Computed values

TiRu(111)/Ba2Bi2O5(10-1); r2SCAN+rVV10; shortest distance across 1.81 Å; interface dipole 1.75 eV
Ag(110)/CuInS2(101), lattice match 3; r2SCAN+rVV10; shortest distance across 2.51 Å; interface dipole -0.945 eV
WC(10-10)/AlInAs2(001) [zincblende (100)], lattice match 3; r2SCAN+rVV10; shortest distance across 2.44 Å; interface dipole 0.559 eV
Pm-3m VIr3(110) on P-43m Cu3VS4(110); r2SCAN+rVV10; shortest distance across 2.19 Å; interface dipole -0.642 eV